Within r²SCAN, CsLiZnSe2 (space group I-4m2) (keeping the CsLiZnS2 lattice) is found to have a lowest optical-branch frequency at the BZ center (negative for an imaginary mode) of 79.14 1/cm, a one-third of the trace of the high-frequency dielectric tensor of 4.960, a n_avg (long-wavelength limit, mean over directions) of 2.227 and a n_e − n_o of -0.110.
Within HSE, LiCa4Al3N6 (space group Im-3m) is found to have an isotropic Poisson ratio (VRH) of 0.266, an isotropic aggregate V_P of 6.858 km/s, a polycrystalline shear wave velocity of 3.871 km/s and a Debye temperature (elastic) of 509.1 K.
Sc2O2S (space group P-3m1) (-4.5% uniaxial strain along [0001]) was studied in HSE, where its calculated bandgap energy equals 3.61 eV.
Within r²SCAN, LiIrSe2 (space group P-3m1) (remark: doubtful: two programs disagree under PBEsol) is found to have a hole effective mass (harmonic mean over directions) of 0.696 m_e.
TiNbVW (space group F-43m) (-0.75% equibiaxial strain in (001)) was studied in GGA-PBEsol, where its volume per atom equals 15.4 Å^3/atom.
Ba4AsBr2Cl3 (space group Imm2) was studied in GGA-PBEsol, where its formation energy equals -2.18 eV atom⁻¹.
Lu4TeS5 (space group Pm) was studied in GGA-PBEsol, where its volume per atom equals 24.5 Å^3/atom.
β-PdCu was studied in OFR2, where its ⟨v_F⟩ equals 3.013 10⁵ m/s.